* TiSnPt2Se8 (space group P3m1), neutral Sn-on-Pt antisite (site 1 of 2), 36-atom cell, from the pure elements: PET-OMat-S (machine-learned potential) (remark: doubtful: it includes the strain energy of another functional's geometry) formation energy E_f 0.33 eV
* (100)-oriented monoclinic W5Ag2 surface (space group C2/m), 9.2-Å-thick slab: PBEsol surface formation energy 1.69 J/m^2